First-principles data

Compound  Space group  Functional  Result
ScFe2C2  Fddd, no. 70  DFT-r2SCAN  real part ε_1 of the complex permittivity for 633 nm light 3.4; imaginary part of the dielectric function at 633 nm 18
Pr(SO4)Cl  P21/c, no. 14  DFT-r2SCAN  formation enthalpy -2.39 eV/atom
Bi2MnIrO8  Cmmm, no. 65  r2SCAN+U  largest sphere-integrated spin magnetic moment 3.52 μB
Fe6CoRh  P4/mmm, no. 123  DFT-r2SCAN  μ_Co 1.97 μB; μ_Rh 0.94 μB
EuHfGe2O7  C2, no. 5  DFT-r2SCAN  plasma energy ħω_p 0.64 eV; v_F,rms 1.34 ×10⁵ m/s; ρ_0λ product 351 ×10⁻¹⁶ Ω m²; smallest intraband plasma frequency 0.61 eV; ω_p,max 0.67 eV; electrical resistivity times electron mean free path (ρ·λ) for transport along the best axis 325 ×10⁻¹⁶ Ω m²
La7IrPt4  Cm, no. 8  DFT-r2SCAN  formation enthalpy -1.03 eV/atom
Ca2Mg3Ni2  C2/m, no. 12  DFT-r2SCAN  ⟨V_Bader⟩(Ca) 15.8 Å³; ⟨V_Bader⟩(Mg) 12.8 Å³; ⟨V_Bader⟩(Ni) 40.0 Å³
sodium copper trifluoride (NaCuF3)  P21/c, no. 14  r2SCAN shifted to the HSE06 gap  photon energy hν at the 1 per micron onset of direct absorption 4.25 eV; calculated absorption edge offset above E_g 0.14 eV; photon energy hν at the 10 per micron onset of direct absorption 4.68 eV; linear absorption coefficient (direct transitions, 589 nm) 0.00 per μm; ideal PCE at 0.5 μm absorber thickness (direct transitions only) 0.0 %